{"formula": "CrSbS4", "sg": "C2/m", "xc": "r2SCAN", "spin-wave bandwidth [meV]": 54}
{"formula": "Nb₃Cr₂Ru", "sg": "P4/mmm", "xc": "r2SCAN", "spin-wave bandwidth [meV]": 352}
{"formula": "Ti₄NbCo₃", "sg": "Pmmm", "xc": "r2SCAN", "spin-wave bandwidth [meV]": 585, "spin wave stiffness parameter Dsw [meV Å²]": 1830, "exchange stiffness A [pJ/m]": 9.7}
{"formula": "Ba3AcMn2O8", "sg": "Amm2", "xc": "r2SCAN", "spin-wave bandwidth [meV]": 111, "spin wave stiffness parameter Dsw [meV Å²]": 140, "exchange stiffness A [pJ/m]": 1.9}